Computed values

Within DFT (r2SCAN), Ni solute at the Σ9 (221)[1-10] STGB in fcc Rh (substituting for Rh, 2.31 solute atoms per nm²) (remark: the functionals differ on the solute's moment) is found to have a Ni solute magnetic moment of 0.84 μB.